At the ωB97M-V//ωB97X-D3(BJ) level, the process e⁻ + GeH2(OH)2 → GeH2(OH) + OH⁻ (dissociative attachment, gas phase) (remark: not checked against measurements) shows a thermochemical reaction threshold ΔE(0 K) of 2.70 eV. According to PBE0-D3(BJ)//ωB97X-D3(BJ), the gas-phase dissociative electron attachment e⁻ + TaMe2 → TaMe⁻ + CH3 (remark: not checked against measurements) has a thermochemical reaction threshold ΔE(0 K) of 2.46 eV. At the PBEsol ΔSCF on r2SCAN+rVV10 geometries level, a Cl atom (bonded to Al) of intact adsorbed AlCl3 on (-111)-oriented monoclinic HfO2 after surface hydroxylation (2.3 × 10¹⁴ terminal and 2.3 × 10¹⁴ bridging OH groups/cm²) (surface concentration Γ = 0.76 nm⁻²) (remark: not checked against measurements) shows a Cl 2p3/2 core-level shift (CLS) from the line of Cl bound to Al in gas-phase AlCl3 of -3.45 eV. At the transition-state theory on optB88-vdW//r2SCAN+rVV10 level, the reaction Ru(chd)(CO)3 → C9H7O3Ru* + H* (by C-H scission, on the surface's metal atoms; Ru(chd)(CO)3 = tricarbonyl(1,3-cyclohexadiene)ruthenium) at a full inhibitor layer of acetic acid (bound by AcOH → C2H3O2* + ½ H2; 5.6 per nm²) on bare TiN(100) (1.78 nm² cell, gas at 10 Pa) (remark: not checked against measurements; from a constrained structure, not a true saddle; its electronic state is in doubt; the final products' energy is unknown; with estimated vibrations) shows a common logarithm of the net per-site reaction rate in s⁻¹ at 150 °C, competition from other reactions ignored of -41.6, a common logarithm of the net per-site reaction rate in s⁻¹ at 250 °C, competition from other reactions ignored of -34.0 and a common logarithm of the net per-site reaction rate in s⁻¹ at 350 °C, competition from other reactions ignored of -28.8. At the r2SCAN level, an In atom (neighbours O at 2.06, 2.09, 2.17 and 2.20 Å; H at 1.94 and 1.97 Å; nearest metal Zn at 3.02 Å; 1.92 Å from the defect) at an O vacancy holding two H (charge 0; as two H on metals; the missing O was bonded to 4 In; nearest metals In at 1.9 Å, In at 2.2 Å, In at 2.4 Å, In at 2.4 Å and Ga at 3.4 Å) in In-Ga-Zn oxide (amorphous, 3:1:2 metal atomic ratio) (remark: not checked against measurements; a learned potential made the glass; with the core hole its sign may differ) shows an initial-state In 1s core-level binding energy shift relative to the In average in the defect-free film of 0.11 eV and an In 1s BE shift (initial state only, same atom, defective minus pristine) of 0.31 eV. According to r2SCAN, C on O's site in a stack of monoclinic HfO2(010) between TiN(001) electrodes (2.2 Å from the electrode's outer plane at interface 1, at a site bonded to 3 Hf + 1 Ti, 9.4×10¹³ per cm²) (remark: one site in one model; includes another atom's leaving its site) has a number of electrons donated to the metal gate by the defect, Bader partitioning of -0.76, a shortest bond distance from the C atom, to a neighboring Ti of 2.03 Å and a QTAIM atomic charge of C of -1.81 e. According to harmonic transition-state theory on r2SCAN+rVV10//rev-vdW-DF2, the reaction iPr-dad* → CH3CH(CH3)NCHCNCH(CH3)CH3* + H* on Si-terminated CoSi2(111) (iPr-dad: 1,4-diisopropyl-1,4-diazabutadiene) (remark: the same calculation in rev-vdW-DF2 missed its lab check on barriers; the barrier may be too low, as DFT didn't follow the whole path) has a log10 of the forward rate coefficient in s⁻¹ at 200 °C of 8.8, a log10 of the forward rate coefficient in s⁻¹ at 300 °C of 9.7, a log10 of the forward rate coefficient in s⁻¹ at 400 °C of 10.4, a log10 kb (s⁻¹ per site, unit coverages) at 300 °C of 6.1 and a log10 of the reactive sticking coefficient at 300 °C of 0.0. According to r2SCAN on r2SCAN+rVV10 geometries, the reaction Si-C + HCl → Si-Cl + H-C of one molecule with one Si-C bond in amorphous SiCN:H dielectric whose H atomic fraction is 39% (represented by Si36N22C28H54) (one bond chosen as representative, 1.87 Å long, coordination 1 N + 3 C at the attacked Si and 2 H + 2 Si at the leaving C, angles to the bond at that C 105°, 113°, 117°) (remark: barely checked against measurements; the glass is a bond-switching model; probably about 0.2 eV too low, to judge by coupled cluster on molecules; the highest of 2 saddles) has a barrier height ΔE‡ relative to the infinitely separated molecule and glass of 2.08 eV and a barrier to reaction from the molecule's energetically most favourable state beside the bond of 2.23 eV. According to r2SCAN-D4/SMD//B3LYP-D4, HF attack on a Ge(OH)F2-OGe(OH)3 cluster representing GeO2 with Ge–O bond rupture in aqueous medium (3 extra explicit H2O, [etchant] = 1 M, associative pathway) (remark: this method missed its lab check) has a Gibbs free energy of the reactant complex relative to the separated reactants at 25 °C of 7.6 kJ/mol, a Gibbs free energy at 25 °C of adduct intermediate Int1 referenced to the infinitely separated reactants of -29.1 kJ/mol, a relative free energy of TS2 at 25 °C (Ge-O bond formation, separated reactants taken as zero) of 0.4 kJ/mol, a ΔG of the second intermediate vs. separated reactants (adduct, 25 °C) of -31.9 kJ/mol, a Gibbs free energy of the third intermediate (adduct) relative to the separated reactants at 25 °C of -19.4 kJ/mol and a ΔG_IM4 relative to the sum of the isolated reactants (adduct, T = 25 °C) of -15.1 kJ/mol. According to transition-state theory on rev-vdW-DF2//r2SCAN+rVV10 (no better than guessing on published processes), the initial uptake of MoCl5 after the inhibitor butylphosphonic acid (100 Pa; a full layer wherever it stays) on bare Mo(110) versus amorphous SiO2 with 4.1 OH per nm² (precursor at 10 Pa) (remark: this method missed its lab check on sticking probabilities; first steps on ideal surfaces, not a film's selectivity; one patch of a glass that a learned potential made; the slab has a lower form; this approach missed its lab check on selectivity; uptake on SiO2 is rough) has a log10(R_Mo(110)/R_SiO2) for uptake at 250 °C of -36.3. According to scalar-relativistic Hartree-Fock, a single gas-phase pair of neutral Y and Hg atoms (lowest-energy state found, with respect to the isolated atoms) (remark: not checked against measurements) has an interaction energy ΔE_int at 2.4 Å of 2.098 eV, an interaction energy ΔE_int at 2.6 Å of 1.222 eV, an interaction energy ΔE_int at 2.8 Å of 0.714 eV and an interaction energy ΔE_int at 3 Å of 0.426 eV. According to r2SCAN+rVV10//rev-vdW-DF2, Ir(ads) on Ir(111) (O precoverage: 3.9 atoms per nm²) (supercell area of 1.03 nm²) (remark: the same calculation in rev-vdW-DF2 missed its lab check on clean surfaces) has a formation energy with solid elemental Ir as reference of 1.49 eV and an adsorption energy penalty vs. the clean surface (positive = weaker binding) of -0.44 eV. According to HSE06, a substitutional H on an O site in amorphous gallium zinc oxide (Ga/Zn = 2/1) (mean value over the sites) (remark: a learned potential made the glass; not checked against measurements) has a smallest single-jump barrier for metal-bonded H to form a hydroxyl group, charge state +1 of 1.37 eV and a min. hopping barrier (single hop), H moving among metals, charge state +1 of 1.86 eV. At the ωB97M-V//ωB97X-D3(BJ) level, the gas-phase dissociation SCl2⁻ → SCl⁻ + Cl (remark: not checked against measurements) shows an E_diss at 0 K of 2.10 eV. According to r2SCAN+rVV10, clean monoclinic ZrO2(-111) substrate after HCOOH adsorption (coverage 0.75 per nm², reacted: split into CHO2 (on Zr) and H (on O), 1 O-H bond opened) (remark: other products may be lower) has an energy of reactive adsorption from the gas phase, negative for exothermic adsorption of -2.74 eV. According to ωB97M-V/SMD//B3LYP-D4 with 12 explicit outer waters, the aqueous species Ag(S2O3)(H2O)⁻ (linear, singlet, ligand bound by 1 S; ligand, in any protonation state: thiosulfate) has a total outer-water charge (IAO) of -0.16 e.